First-principles data

r²SCAN+U gives Ni3Mo2O8(SeO3) [P-1] a C11 of 224 GPa, a C12 of 67.2 GPa, a C13 of 86.5 GPa, a C22 of 220 GPa, a C23 of 83.0 GPa and a C33 of 210 GPa.
r²SCAN+rVV10 gives monoclinic cesium potassium indium bromide Cs2KInBr6 [#14] a C44 of 4.6 GPa, a C55 of 4.7 GPa, a C66 of 10.9 GPa, a C15 of -0.5 GPa, a C25 of -1.1 GPa and a C35 of -0.6 GPa.
r2SCAN meta-GGA predicts that CaRh5Sb2 [Immm] has a C11 of 162 GPa, a C12 of 108 GPa, a C13 of 112 GPa, a C22 of 257 GPa, a C23 of 139 GPa and a C33 of 190 GPa.
r2SCAN meta-GGA predicts that monoclinic Na3BN2 [#14] has a C44 of 28.1 GPa, a C55 of 22.9 GPa, a C66 of 37.0 GPa, a C15 of 9.2 GPa, a C25 of 3.3 GPa and a C35 of -7.9 GPa.
r²SCAN+rVV10 gives orthorhombic InGaP2S8 [#16] (remark: elastically unstable) a C44 of 1.7 GPa, a C55 of 5.4 GPa and a C66 of -0.9 GPa.
r²SCAN+U predicts that trigonal MnPdTeO6 [#163] has a C11 of 291 GPa, a C12 of 125 GPa, a C13 of 76.1 GPa, a C33 of 139 GPa, a C44 of 49.9 GPa and a C15 of -6.8 GPa.
r2SCAN meta-GGA gives orthorhombic gadolinium cobalt germanide GdCoGe [#62] a C11 of 168 GPa, a C12 of 38.8 GPa, a C13 of 51.8 GPa, a C22 of 185 GPa, a C23 of 55.5 GPa and a C33 of 96.4 GPa.
r²SCAN+rVV10 gives kermesite (Sb2OS2) a C44 of 36.8 GPa, a C55 of 13.3 GPa, a C66 of 22.0 GPa, a C14 of -4.5 GPa, a C15 of 1.7 GPa and a C16 of -0.4 GPa.